Calculated properties

Formula & Space group & System & Functional & Remark & Result \\
\hline
WTiO4 & I-4m2 & +2% biaxial strain in the (001) plane & DFT (PBE) & - & ε$_{⊥}$ (normal to the (001) plane) -0.703 % \\
HfMoAs$_{4}$ & Cm & - & DFT (PBEsol) & - & heat of formation -0.52 eV per atom \\
CoNi$_{3}$O$_{4}$ & P2/m & - & DFT (PBEsol) & - & shortest O–X distance (X in the first shell) 2.059 Å; largest O–ligand distance in the first coordination shell 2.085 Å \\
ordered MoSe$_{1.25}$Te$_{0.75}$ & Pm & -0.5% biaxial strain in the (001) plane & r²SCAN+D3(BJ)-ATM & doubtful & orientationally averaged electronic relative permittivity ε$_{r}$,∞ 13.71; n$_{∞}$ (orientational average) 3.703 \\
Ge$_{2}$Sc$_{2}$O$_{5}$ & P$\bar{3}$m1 & - & DFT-LDA & - & conduction-band effective mass 0.64 m_0 \\
TiIr$_{2}$PtSi$_{4}$ & Pm & -3% uniaxial strain along [010] & optB88-vdW & - & calculated bandgap energy 0.00 eV \\
LaAlO$_{3}$ (LAO) & Imma & -1% uniaxial strain along [001] & DFT (PBEsol) & - & conduction-band effective mass 0.61 m_0 \\
MgCu$_{4}$O$_{5}$ & R3m & - & MACE-MPA-0 (machine-learned potential) & - & cell volume per atom 11.8 Å3/atom \\
RuCoAl$_{2}$ & I4mm & - & MACE-MPA-0 (machine-learned potential) & - & shear sound speed (polycrystalline) 4.107 km/s; Debye characteristic temperature from elastic data 581.7 K \\
Bi$_{4}$O$_{4}$TeSe & Cmmm & -1% uniaxial strain along [010] & r2SCAN meta-GGA & - & cell volume per atom 19.4 Å3/atom \\
BaPbSr$_{2}$Hf$_{4}$O$_{12}$ & I4/mmm & +0.5% biaxial strain in the (001) plane & DFT (PBE) & - & conduction-band effective mass 0.82 m_0 \\
ordered AlAs$_{0.5}$Sb$_{0.5}$ & P$\bar{4}$m2 & on the lattice of Ga2AsSb & DFT (PBEsol) & - & K$_{0}$ 64 GPa \\
B2 TiCo & Pm-3m & - & DFT (PBEsol) & doubtful & spin polarization near the Fermi level 21.91 % \\
In$_{2}$BAlSbAs$_{3}$ & Cm & - & MACE-MPA-0 (machine-learned potential) & - & cell volume per atom 25.4 Å3/atom \\
Sn$_{2}$PbSi & R3m & - & PET-OMat-S (machine-learned potential) & - & cell volume per atom 34.0 Å3/atom \\
CdZn$_{5}$O$_{6}$ & Cm & +2.4% biaxial strain in the (100) plane & DFT-LDA & doubtful & ΔE vs. the undeformed cell 9.226 meV/atom \\
CrVSe$_{4}$ & Imma & - & MACE-MPA-0 (machine-learned potential) & - & heat of formation -0.54 eV per atom \\
MgPbZnS$_{3}$ & Imm2 & at 4 GPa & DFT (PBE) & - & cell volume per atom 19.7 Å3/atom \\
ScZnAlO$_{4}$ & R3m & -1% biaxial strain in the (0001) plane & rigid-ion Morse (force field) & without LO-TO splitting & highest Γ-point phonon frequency 806 cm-1 \\
Co$_{3}$NiSi$_{2}$ & Amm2 & on the lattice of Co3NiAl2 & DFT (PBEsol) & - & nearest-neighbor distance averaged over all atoms 2.325 Å; mean Si-site bond distance (CN = 14) 2.598 Å \\
BaSr$_{2}$Ge$_{3}$O$_{9}$ & P4/mmm & +4.5% biaxial strain in the (110) plane & rigid-ion Morse (force field) & - & ΔE vs. the undeformed cell 54.49 meV/atom; ⟨σ$_{∥}$⟩ (tension positive) 15.68 GPa \\
rhombohedral BiAlO$_{3}$ & R3c & - & DFT (PBEsol) & - & calculated minimum direct energy gap 2.939 eV \\
tetragonal scheelite KO$_{4}$I & - & - & PBE0@PBE & - & calculated minimum direct energy gap 5.227 eV \\
CaSc2Sn2 & P4mm & - & PET-OMAD-S (machine-learned potential) & - & cell volume per atom 33.6 Å3/atom \\
SrPbTi2O6 & Pmm2 & +2.4% biaxial strain in the (100) plane, other dimensions held & DFT (PBEsol) & - & ΔE vs. the undeformed cell 10.16 meV/atom; ⟨σ$_{∥}$⟩ (tension positive) 5.473 GPa \\
BaAl$_{2}$SnO$_{6}$ & R3 & on the lattice of PbAl2SnO6 & PBE0@PBE & - & calculated bandgap energy 4.04 eV \\
ordered W$_{0.5}$Mo$_{0.5}$Se$_{2}$ & - & atomically thin sheet, +0.75% uniaxial strain in its plane, at right angles to a shortest lattice vector & WC & - & CBM depth below vacuum 3.83 eV \\
WReTe$_{4}$ & P$\bar{6}$m2 & - & rev-vdW-DF2 & - & cell volume per atom 25.6 Å3/atom \\
ScSbSeTe$_{2}$ & - & atomically thin sheet, -1.2% biaxial strain in its plane & DFT (PBEsol) & without LO-TO splitting & highest Γ-point phonon frequency 253 cm-1 \\
ordered Hf$_{0.5}$Ti$_{0.5}$N & C2/m & +2.4% biaxial strain in the (001) plane, other dimensions held & r2SCAN meta-GGA & - & calculated bandgap energy 0.00 eV \\
ordered GeS$_{0.5}$Se$_{0.5}$ & Pmn2$_{1}$ & - & rev-vdW-DF2 & - & cell volume per atom 22.3 Å3/atom \\
In$_{2}$Ga$_{3}$AlN$_{6}$ & Cm & +3% biaxial strain in the (001) plane & DFT (PBEsol) & - & cell volume per atom 12.9 Å3/atom \\